Computed values

At the r²SCAN level, CeHf₃O₈ (P1) shows a bulk modulus K of 211 GPa.
According to r2SCAN+rVV10, K₂Pt₃Sb₃ (P6₃/mcm) has an atomic volume of 31.9 Å³/atom.